Calculated properties

## IrSi (iridium monosilicide) [Pnma], Ar at a vacancy trap on the Ir sublattice, Ar next to 1 Ir and 5 Si, host Si displaced off the lattice sites
r2SCAN results
Ar Bader charge: -0.11 e
volume of the Ar atom's Bader basin: 15.6 Å³

## gaseous Pt(OH)(hfac), name: (hexafluoroacetylacetonato)(hydroxo)platinum
ωB97X-D3(BJ) results
Pt Hirshfeld charge: 0.42 e
Hirshfeld charge on the OH ligand: -0.23 e
summed Hirshfeld atomic charges of the hexafluoroacetylacetonato ligand: -0.19 e

## Si$_3$N$_4$(0001) (β phase, OH: 6.0 nm⁻², NH: 6.0 nm⁻²), Si atom (bonded to 3 Cl and Si, and to O of the surface) of intact adsorbed Si2Cl6, coverage 0.67 per nm²
HSE06 ΔSCF on r²SCAN+rVV10 geometries results
remark: its lab check passed, but had no case like this; the surface is metastable, as it has a lower form; partly dissociated, with a bond stretched by over 18%; a bond of the surface opens
E$_B$(Si 2p3/2) (adsorbate-free surface E$_{vac}$ = 0, calibrated to one experimental line): 108.31 eV
Si 2p3/2 CLS relative to the substrate component: 1.17 eV

## cubic diamond (carbon), Ag$_{\mathrm{C}}$ defect, charge 0, spin 3/2, about Td symmetry, nucleus: C with 4 C at 1.49 to 1.56 Å, 2.58 Å from the atom with the most spin, mean of 12 alike
DD-PBE0 on HSE06 geometries results
isotropic ¹³C hyperfine coupling constant: -4.82 MHz
b(¹³C) (where A∥ = a + 2b): 0.58 MHz
Voronoi atomic spin population ρ: 0.007 electrons

## α-quartz germania, S$_{\mathrm{i}}$ diffusion, path: the lowest for long-range travel, charge +2
PBEsol results
remark: a rival form or path lies close; not checked against measurements
ΔV$_m$ (> 0 if the migration barrier rises under compression): -5.1 Å³
slope of migration energy vs. tensile biaxial strain in the (001) plane: 1 meV/%
smallest signed change in migration barrier per unit tensile strain over all orientations, uniaxial stress along [100]: -24 meV/%
largest (most positive) strain coefficient of the migration energy among orientations, under uniaxial tension along [100]: 14 meV/%

## amorphous In-Zn oxide (In:Zn = 1:2), O atom (bonded to 1 In and 3 Zn at 1.95 to 2.17 Å), defect-free, quenched sample 7
r²SCAN with semicore states results
remark: such values missed their lab check; a learned potential made the glass
C_Q(¹⁷O): -1.96 MHz

## sphalerite zinc(II) selenide, H$_{\mathrm{i}}$ defect, charge +1
r2SCAN results
distance between H and its nearest Se neighbour: 1.48 Å
distance between H and its nearest Zn neighbour: 2.09 Å
distance from H to each of its 2nd to 4th closest Zn neighbours: 3.18 Å
distance from H to each of its 2nd to 4th closest Se neighbours: 3.25 Å

## wurtzite GaN [P63mc], Li on Ga's site next to Zn on Ga's site, net spin 2 μB at charge -1 and 1 μB at charge -2
r2SCAN results
remark: the pair isn't bound at some charges; such barriers missed their lab check, and real ones can be far lower
Marcus hole-capture barrier, q = -2: 0.19 eV

## bare Cu(100) surface, C atom (bonded to O and Mo, and to 2 Cu of the surface; one of 2 alike) of intact adsorbed Mo(CO)6, coverage 0.99 per nm²
PBEsol ΔSCF on r²SCAN+rVV10 geometries results
remark: its lab check passed, but had no case like this; at best metastable, as a reacted form is lower
C 1s BE (vs. E$_F$, one-point calibration to experiment): 285.56 eV

## HfSiO$_4$ (hafnium orthosilicate) [I4$_1$/amd], Al$_{\mathrm{Si}}$–F$_{\mathrm{O}}$ pair, charge -1, spin 1/2, about Cs symmetry, nucleus: F with 1 Al at 1.74 Å and 2 Hf at 2.23 to 2.35 Å, part of the defect, 2.23 Å from the atom with the most spin
HSE06 results
remark: this charge is never the stable one
Voronoi atomic spin population ρ: 0.046 electrons
atomic p spin population ρ$_p$ (PAW sphere): 0.005 electrons

## otherwise clean Si(001)-2×1, band of the C-H stretch of CH bonded to three Si (one mode per cell) at the reacting site before the step Cl* + H* → HCl(g) (at neighbouring atoms of two dimers in one row (Si-Cl and C-H)), 2.4 nm² cell
rev-vdW-DF2 results
vibrational frequency in the harmonic approximation: 2913 cm^-1

## amorphous gallium-zinc oxide (1:5 Ga:Zn), 78 O atoms, defect-free, quenched sample 7
r2SCAN results
remark: not checked against measurements; a learned potential made the glass
initial-state ΔBE(O 1s), avg. of the 6 atoms bonded to 2 Ga + 1 Zn vs. avg. of all O: 0.18 eV
initial-state ΔBE(O 1s), avg. of the 11 atoms bonded to 1 Ga + 2 Zn vs. avg. of all O: -0.27 eV
initial-state ΔBE(O 1s), avg. of the 16 atoms bonded to 1 Ga + 3 Zn vs. avg. of all O: 0.29 eV
average initial-state O 1s binding energy shift of the 4 atoms coordinated by 3 Zn, relative to the average over all O atoms: -0.49 eV
average initial-state O 1s binding energy shift of the 34 atoms coordinated by 4 Zn, relative to the average over all O atoms: -0.04 eV
average initial-state O 1s binding energy shift of the 3 atoms coordinated by 5 Zn, relative to the average over all O atoms: -0.04 eV

## bare α-Al2O3(0001), reaction SiH(NMe2)3 → SiH(NMe2)2* + NMe2* (dissociative adsorption), 1.37 nm² cell
r²SCAN+rVV10 results
remark: so low a frequency is only rough
lower bound on the imaginary frequency of the transition state: 194 cm^-1

## alpha-cristobalite SiO$_2$ (101) surface, single silanol coverage 4.9 /nm², reaction O-Co(MeCp)* + H2O → O-Co(OH)* + MeCpH (co-reactant's ligand exchange; following O-H* + Co(MeCp)2 → O-Co(MeCp)* + MeCpH; the grafted Co is bonded to one O and one OH of the surface), 1.63 nm² cell
r²SCAN+rVV10 results
remark: this method missed its lab check on barriers; a higher saddle may lie on the way; a spin crossing wasn't calculated; the reference surface relaxed to a lower form
activation energy from the adsorbed state: 1.15 eV
TS energy vs. separated reactants: 0.30 eV
ΔE‡_rev (adsorbed products): 0.86 eV
overall reaction barrier, maximum energy rise from any state to a subsequent state, including product desorption: 1.59 eV

## ZrSi$_2$ (zirconium disilicide) [Cmcm], Zn diffusion by exchange with a vacancy, on Si's site, paired with a vacancy of Si, axes c < a < b
optB86b-vdW on r²SCAN geometries results
remark: not checked against measurements; activation energies built on it missed their lab check
migration energy along [001]: 1.26 eV
upper bound on the migration barrier within the (010) plane: 1.35 eV
upper bound on the barrier to 3D long-range migration, E$_m$: 1.77 eV
peak energy of the highest impurity–vacancy exchange step, measured from the most strongly bound impurity–vacancy pair: 1.26 eV

## (100)-oriented Si$_{0.5}$Ge$_{0.5}$ with a bare surface (tilted dimers, p(2×2) superstructure), surface Si atom (bonded to Si and 2 Ge, and to S of the adsorbate; 0.7 Å below the adsorbate-free surface's top heavy atom) beside intact adsorbed H2S, coverage 0.82 per nm²
PBEsol ΔSCF on r²SCAN+rVV10 geometries results
remark: its lab check passed, but had no case like this; one random arrangement of the alloy; at best metastable, as a reacted form is lower
E$_B$(Si 2p3/2) (adsorbate-free surface E$_{vac}$ = 0, calibrated to one experimental line): 104.80 eV
Si 2p3/2 CLS relative to the substrate component: 0.51 eV